DFT results

We ran r2SCAN-L on monoclinic silver gallium ditelluride (AgGaTe2) in P21/c, #14 (remark: doubtful: it includes the strain energy of another functional's geometry) and found that its formation energy from the elements is -0.27 eV per atom. In the lab, AgGaTe2 (I-42d) shows a formation enthalpy of -140.2 kJ/mol.